Computed values

formula & method & Si-H distance in the transition state (breaking bond) [Å] & magnitude of the transition state's imaginary frequency (rigid slab) [cm-1] & net Bader charge on the adsorbate in the transition state [e] & zero-point correction to the forward barrier [eV] \\
\hline
SiH2I* ⟶ SiHI* + H* at the Si-terminated (011) facet of PtSi (lattice constants b < a < c) & rev-vdW-DF2 & 1.91 & 43 & -0.12 & -0.06 \\
reaction SiH3* → SiH2* + H* on Ru/Si-terminated CsCl-type RuSi(110) & rev-vdW-DF2 & 3.53 & 473 & 0.12 & -0.10 \\